First-principles data

Ag2F7GaMg (No. 74), point defect Cl_F (next to 1 Ga), 1 in 28 / SevenNet-0 (machine-learned potential) / substitution energy 1.50 eV